Simulation summary

Bi2SbTe3 (space group P-3m1) was studied in r2SCAN+rVV10, where its ratio of absorption cross-section to particle volume for a small sphere suspended in water at wavelengths of 400 to 700 nm equals 6.1 μm²/μm³ and its ratio of absorption cross-section to particle volume for a small sphere suspended in water at wavelengths of 700 to 1350 nm equals 1.5 μm²/μm³.